Simulation summary

cubic KZnF₃, at 5 GPa
functional: optB88-vdW
calculated band gap Eg: 4.0 eV

HgPbSe2 (P-4m2)
functional: N12-SX
calculated band gap Eg: 0.8 eV

GaInS₂ (R3̄m)
functional: r2SCAN meta-GGA
calculated band gap Eg: 0.0 eV

anti-ReO3 Cu₃N, uniaxial strain ε = +3% along [111]
functional: CAM-B3LYP
calculated band gap Eg: 3.6 eV
measured: unstrained Cu3N (Pm-3m): band gap = 1.75 eV

RbLiS (P6̄m2), using the RbLiSe cell parameters
functional: revPBE0
calculated band gap Eg: 4.0 eV

rock-salt AlN, -1.2% isotropic strain within the (001) plane
functional: HSE06 hybrid DFT
calculated band gap Eg: 6.1 eV
measured: unstrained AlN (phase not stated): band gap = 6.28 eV (5 K, direct, optical absorption)

MgIn2S4 (I-4)
functional: HSE06 hybrid DFT
calculated band gap Eg: 3.0 eV

Sc₃S₄ (I4/mmm)
functional: BEEF-vdW
calculated band gap Eg: 0.0 eV

Sn₃HfO₈ (Immm), using the Sn₃GeO₈ cell parameters
functional: HISS
calculated band gap Eg: 5.5 eV

Ga₂Al₃P₃As₂ (Imm2), at 3 GPa
functional: mBJ
calculated band gap Eg: 2.2 eV

SnSe (I4/mmm), at 2 GPa
functional: HSEsol
calculated band gap Eg: 0.0 eV
measured: SnSe (Pnma) at ambient pressure: band gap = 0.9 eV (indirect)

BaZnS₂O₈ (R3̄)
functional: GGA-PBEsol
calculated band gap Eg: 5.3 eV